Calculated properties

Formula, Case, Method, Result
product complex for the gas-phase ligand-exchange reaction SiH2Cl2 + AlH3 → SiH3Cl + AlH2Cl, singlet spin state, ωB97X-D3(BJ), r_Al–Cl (bond formed during the reaction) 2.14 angstrom; Mayer bond order for the aluminum–chlorine bond established in the course of the reaction 1.04
gaseous AlCl(NCO)⁺, "singlet, cation of: chloro(isocyanato)aluminium", ωB97X-D3(BJ), R_Al–Cl 1.994 angstrom; R_Al–N 1.670 angstrom; chlorine–aluminum–nitrogen angle 180 degrees
prereaction complex for the ligand exchange Al(CH3)2Cl(g) + AlH3(g) → AlH(CH3)2(g) + AlH2Cl(g), singlet spin state, ωB97X-D3(BJ), scissile Al–Cl bond distance 2.11 angstrom; Al–Cl Mayer BO (bond cleaved in the reaction) 1.15; scissile Al–H bond distance 1.72 angstrom; Al–H Mayer BO (bond cleaved in the reaction) 0.47; r_Al–H (bond formed during the reaction) 1.72 angstrom; Mayer bond order for the aluminum–hydrogen bond established in the course of the reaction 0.46